Calculated properties

DD-RSH-CAM run on cristobalite-like GeSe2 (space group I-42d), F on Se's site finished: closest fluorine–germanium distance, charge state -3 = 1.73 Å, distance of the F atom from the lattice site, charge -3 = 1.18 Å